* trigonal Al₃Ni₂ (P3̄m1), free-standing 0.47 nm diameter [10-10] nanowire, 9 atoms/cell, cell formula Al₅Ni₄: PBEsol on rescaled r2SCAN geometries (remark: partly reconstructed from the ideal cut; functionals differ widely on its moments; its moments gain little, and may vanish with more k-points) maximum magnetic moment per atomic site 0.00 μ_B
* cubic elemental rhodium (Fm3̄m), cleavage through a sheet of Os on Rh sites in the (111) plane, 1 Os per 4 primitive in-plane unit cells (planar density 4.0 × 10¹⁴ cm⁻²), electrically neutral cell, fracture plane between layers initially 2.19 Å apart: DFT (r2SCAN) (remark: r2SCAN probably overstates the clean faces' magnetism) max. atomic magnetic moment (rigid opening displacement δ = 2.2 Å) 0.43 μ_B, maximum local magnetic moment at large rigid separation 0.41 μ_B
* OsSi (Pm-3m), free-standing 3.09 nm thick (100) film, 21 atomic layers, both faces Si-terminated: PBEsol on rescaled r2SCAN geometries (remark: functionals differ widely on its moments) maximum magnetic moment per atomic site 0.00 μ_B
* hexagonal titanium (P6₃/mmc), free-standing 0.46 nm thick (0001) film, 2-layer slab: RPBE on rescaled r2SCAN geometries maximum magnetic moment per atomic site 0.85 μ_B, minimum local magnetic moment (negative if antiparallel to the largest) -0.85 μ_B, net magnetic moment per 2-atom cell (sum of atomic moments) 0.00 μ_B
* Mo3Si (Pm-3n), free-standing 0.78 nm diameter [100] nanowire, 16 atoms per repeat, as Mo12Si4: PBEsol on rescaled r2SCAN geometries maximum magnetic moment per atomic site 0.27 μ_B, minimum local magnetic moment (negative if antiparallel to the largest) -0.03 μ_B, net magnetic moment per 16-atom cell (sum of atomic moments) 1.26 μ_B